Task: estimate the rigid-ion Morse (force field) result for Mg3ZnO4 in Pm-3m (+1% biaxial strain in the (001) plane).
Answer: frequency of the lowest Γ-point optical mode (negative values denote imaginary frequencies) 174.4 1/cm

Q: What does PBE+D3(BJ) give for AuBr₂Cu in #115?
A: The frequency of the lowest Γ-point optical mode (negative values denote imaginary frequencies) is -84.26 1/cm.

Task: estimate the PBEsol result for Au4In in P-6m2.
Answer: frequency of the lowest Γ-point optical mode (negative values denote imaginary frequencies) 18.09 1/cm

Q: What does PBE give for Cd₂Zr in #139 (+1.5% biaxial strain in the (001) plane)?
A: The frequency of the lowest Γ-point optical mode (negative values denote imaginary frequencies) is 87.22 1/cm.

Task: estimate the PBEsol result for Mg₂Y in #191.
Answer: frequency of the lowest Γ-point optical mode (negative values denote imaginary frequencies) 97.40 1/cm

Q: What does PET-MAD-S 1.6 (machine-learned potential) give for Tl2InI3 in Cmmm?
A: The frequency of the lowest Γ-point optical mode (negative values denote imaginary frequencies) is -29.66 1/cm.

Task: estimate the LDA result for a sheet of BN.
Answer: frequency of the lowest Γ-point optical mode (negative values denote imaginary frequencies) 819.6 1/cm

Task: estimate the MACE-MPA-0 (machine-learned potential) result for C₂HfO₂Ta₃ in #156.
Answer: frequency of the lowest Γ-point optical mode (negative values denote imaginary frequencies) 42.01 1/cm

Q: What does SevenNet-l3i5 (machine-learned potential) give for HgMg₂O₃ in #71?
A: The frequency of the lowest Γ-point optical mode (negative values denote imaginary frequencies) is 25.23 1/cm.

Task: estimate the r2SCAN result for Li₂O₄S in #70.
Answer: frequency of the lowest Γ-point optical mode (negative values denote imaginary frequencies) -123.1 1/cm, average high-frequency dielectric constant 2.430 and orientationally averaged refractive index in the long-wavelength limit 1.559
In the lab, Li2O4S (monoclinic) shows a refractive index of 1.465 (at 589 nm, single value).

Task: estimate the r2SCAN result for O₂PbTeTi in #123.
Answer: frequency of the lowest Γ-point optical mode (negative values denote imaginary frequencies) -440.1 1/cm

Task: estimate the PET-MAD-S 1.6 (machine-learned potential) result for MoN₃W₂ in #190.
Answer: frequency of the lowest Γ-point optical mode (negative values denote imaginary frequencies) 84.65 1/cm

Q: What does PBE give for AgIn in P4/mmm (-1% biaxial strain in the (100) plane)?
A: The frequency of the lowest Γ-point optical mode (negative values denote imaginary frequencies) is 70.25 1/cm.

Q: What does PET-OMat-S (machine-learned potential) give for CoPdPt₂Si₄ in #6?
A: The frequency of the lowest Γ-point optical mode (negative values denote imaginary frequencies) is 68.27 1/cm.

Q: What does SevenNet-l3i5 (machine-learned potential) give for Fe₂NiPt in #47 (remark: doubtful: it relaxed to a cell whose proportions differ from the given one's by over 8%)?
A: The frequency of the lowest Γ-point optical mode (negative values denote imaginary frequencies) is 105.5 1/cm.

Q: What does SevenNet-l3i5+D3(BJ) (machine-learned potential) give for CsHINa in #99?
A: The frequency of the lowest Γ-point optical mode (negative values denote imaginary frequencies) is 30.26 1/cm.